Computed values

Stillinger-Weber (force field) predicts that rhombohedral Hg₅SSeTe₃ (space group R3m, No. 160) (+2% uniaxial deformation along [0001]) (remark: without LO-TO splitting) has a highest Γ-point phonon frequency of 319 cm^-1.
DD-PBE0 predicts that hexagonal MgSnSe₂ (space group P6₃mc, No. 186) (ε = +1.6% along [1-100], all other strain components zero) has a calculated band gap Eg of 1.61 eV.
HSE06+D3(BJ) predicts that orthorhombic Au₃SF₂ (space group Immm, No. 71) has a calculated band gap Eg of 0.00 eV.
GGA-PBEsol predicts that orthorhombic ScNi (space group Cmcm, No. 63) (remark: without LO-TO splitting) has a highest Γ-point phonon frequency of 247 cm^-1.